First-principles data

1. Cu(OH)F (P21/c), (010) surface, ending in CuF over OH: r²SCAN+rVV10 atom-projected moment m of the Cu atoms closest to the surface 0.64 μ_B
2. C₃H₆NNaO₄ (P2₁/c): HSE06 hybrid DFT theoretical band gap of the monolayer 5.01 eV
3. BeO₃Zn₂ (Imm2), (110) face, top layer a half-occupied layer of O, then Zn, from the bulk band edges: r2SCAN meta-GGA ionization potential 5.83 eV
4. P2O5 (Pnma): r²SCAN+rVV10 energy of exfoliation 44.9 meV/Å^2, energy cost per atom of exfoliating a layer 112 meV per atom, IE (monolayer) 9.80 eV, electron affinity (EA) of a single layer 3.49 eV, monolayer thickness between outermost atomic centers 5.41 Å
5. C15 Al₂Sr, (100) face, top layer a half-occupied layer of Al, then Sr: r2SCAN meta-GGA directionally averaged tensile surface stress 0.7 N/m
6. alpha-Ga₄GeO₈ (C2/m), Cr-for-Ga substitution, Wyckoff site 4i, x = 0.24, y = 0, z = 0.64: HSE06 hybrid DFT (+1/0) CTL above the VBM 1.18 eV, (+1/0) CTL below the CBM 3.10 eV
7. rutile O₂Ru, dilute-limit W incorporation: r2SCAN meta-GGA (remark: it replaces Ru) dissolution enthalpy under solute-saturated conditions 0.17 eV, volume change 3.5 Å³ per solute atom
8. Mg3WN4 (Pmn21), interstitial Mg: r²SCAN with HSE06 band edges unpaired-spin count for q = +2 0.00, unpaired-spin count for q = +1 1, unpaired-spin count for q = 0 0.00
9. β-P₄Ru, (11-2) face, top layer P, then P, 2 P, P, P and 3 Ru, from the bulk band edges: r2SCAN meta-GGA ionization potential 5.74 eV
10. Ba₂Ga₆O₁₁ (Pnnm), H interstitial, at the allowed chemical potentials that minimize its formation energy: r²SCAN with HSE06 band edges defect formation energy ΔHD,q (q = +1, EF = EV) -1.51 eV, defect formation energy ΔHD,q (q = -1, EF = EV) 5.43 eV
11. C₃N₆Sm₂ (C2/m), (010) face, top layer C3N6Sm2, then C3N6Sm2: r2SCAN meta-GGA Δz of surface Sm (positive away from the slab center) -0.17 Å
12. HfO₄Si, Pᵢ migration, zircon-type, 1- charge state: CCSD(T) embedded in RPA+ (remark: this method missed its lab check) barrier height for migration in the [0 0 1] direction 0.96 eV
13. TiV₃O₇ (P1), random-alloy phase: r²SCAN+U ΔE_mix -26.1 meV per atom, symmetric Margules parameter W -0.382 eV per shared site, net spin magnetic moment per atom 0.45 Bohr magnetons per atom, ρ_calc 4.57 g/cm^3, departure of the cell volume from Vegard's law (positive if larger) 0.0 %
14. AgClO₄Pb₄ (P4/n): r²SCAN+rVV10 E above hull 11 meV per atom, E_coh 3.99 eV per atom, ρ_calc 8.27 g/cm^3, formation energy E_f calculated with spin–orbit coupling (SOC) -1.067 eV per atom
15. Cu₂Se₄V (P-42m): r²SCAN+rVV10 energy of exfoliation 20.2 meV/Å^2, energy cost per atom of exfoliating a layer 88 meV per atom, exfoliation energy from a more stable stacking 21.4 meV/Å^2, monolayer density of states at the Fermi level 0.57 per eV per atom, monolayer WF 5.73 eV
16. LiO₉P₃Pb (P-1), neutral vacancy on the Pb sublattice, lead chemical potential at its upper limit: r2SCAN meta-GGA formation energy 7.14 eV
17. Cl₈Ge₂InNa (P-1): r²SCAN+rVV10 Ge–Cl nearest-neighbor distance 2.29 Å, In–Cl nearest-neighbor distance 2.45 Å, Na–Cl nearest-neighbor distance 2.73 Å
18. Sr6Al7O16F (I-42d), interstitial O: r²SCAN with HSE06 band edges (+1/0) CTL above the VBM 0.70 eV, (+1/0) CTL below the CBM 4.56 eV
19. BiIn₃S₄ (Cc), Bi self-interstitial: r²SCAN+rVV10 with HSE06 band edges (remark: further charges may be stable) emission bandwidth at 300 K for electron capture by a center of charge +2 0.25 eV
20. Cu₂SiSr (R-3m), (10-11) face, top layer a half-occupied layer of Sr, then Cu: r2SCAN meta-GGA surface formation energy 1.28 J m-2
21. wurtzite GaN (P6₃mc), As-for-N substitution neighboring a Zn-for-Ga substitution: HSE06 hybrid DFT (remark: As_N–Zn_Ga can rearrange into a lower defect) binding energy of the complex for EF = Ev + Eg/2 (energy released on pairing) 0.11 eV, binding energy of the complex for n-type limit, EF = Ec (energy released on pairing) 0.11 eV, binding energy of the complex for neutral pair from neutral constituents (energy released on pairing) 1.23 eV
22. Sr3NiInO6 (C2/c): r²SCAN+U E above hull 0.0 meV per atom, ρ_calc 5.93 g/cm^3
23. L21 Co₂GeMn, neutral vacancy on the Ge sublattice, germanium chemical potential at its upper limit: r2SCAN meta-GGA (remark: ends as Co on Ge's site beside a vacancy of Co) defect formation energy (no ionic relaxation) 4.50 eV, ΔM_tot 2.3 μ_B
24. HfO2 (Pca21), Ta on Hf's site next to interstitial H: HSE06 hybrid DFT (+2/0) CTL above the VBM 3.76 eV, (+2/0) CTL below the CBM 2.33 eV, (0/-1) CTL above the VBM 4.83 eV, (0/-1) CTL below the CBM 1.26 eV, (-1/-2) CTL above the VBM 5.13 eV, (-1/-2) CTL below the CBM 0.95 eV